{"compound": "LiEr3Ir2", "space_group": "P-3m1, #164", "method": "r²SCAN", "remark": "with most of the surface rearranged", "Wulff shape elongation": 1, "ECS flatness": 1.011, "Wulff area ratio A_{hkl}/A_total for the dominant form [%]": 28, "mean specific surface energy of the Wulff polyhedron [J m⁻²]": 1.25, "formation energy E_f of 5 nm NPs [eV atom⁻¹]": -0.623, "sphericity of the Wulff shape": 0.96}